Computed values

Crystal & Symmetry & System & Theory & Remark & Result & expt. \\
\hline
ordered Cd$_{0.875}$Zn$_{0.125}$Te & F-43m, cubic & In-for-Cd substitution (InCd) & a hydrogen-like model (on r²SCAN+rVV10's band mass) & a hydrogen-like estimate & defect's donor level, below the conduction-band bottom 0.01 eV; defect's deepest level, from the nearer band edge 0.01 eV & - \\
Al$_{2}$Ga$_{2}$Sr(103) surface & I4/mmm, tetragonal & - & DFT (r2SCAN) & - & surface energy 0.78 J/m² & - \\
SnCaTeO$_{6}$(0001) surface & P312, trigonal & - & r²SCAN+rVV10 & - & ionization potential 5.64 eV & - \\
FeMo$_{11}$Si$_{24}$(11-1) surface & C2, monoclinic & - & DFT (r2SCAN) & may be polar & surface energy 1.93 J/m² & - \\
La2Ni4ZnSi3 & P-4m2 & - & DFT (r2SCAN) & - & net moment 0.00 μB per atom & - \\
α-La(10-11) surface & - & - & DFT (r2SCAN) & - & work function 3.01 eV & La (P63/mmc): work function = 3.3 eV (value at 0 K) \\
Li$_{3}$PS$_{4}$ & I-42m, tetragonal & - & DFT (r2SCAN) & - & computed least direct gap 3.27 eV & - \\
CaHoCd4 & P6/mmm & - & DFT (r2SCAN) & - & energy of formation -0.38 eV per atom & - \\
tetragonal IrTi & - & - & DFT (r2SCAN) & - & density 13.41 g/cm³; cohesive energy 6.84 eV/atom; states at Fermi level 0.932 per eV per atom & - \\
Rh$_{2}$Sr$_{2}$Sb & C2/c, monoclinic & - & DFT (r2SCAN) & - & energy of formation -0.68 eV per atom & - \\
PtW & Fd-3m, cubic & - & DFT (r2SCAN) & - & net moment 0.00 μB per atom & - \\
Cd$_{3}$Te$_{2}$Se & Cmc2$_{1}$, orthorhombic & - & hybrid DFT (HSE06) & - & computed band gap 1.57 eV & - \\